Calculated properties

With r2SCAN meta-GGA, we obtain for Lu2ScNbO7 in Cmcm an average volume per atom of 12.3 Å³/atom.
Calculations on TaMo15 in Pm-3m (+1% biaxial strain in the (001) plane) with HSE12 yield an average volume per atom of 15.7 Å³/atom.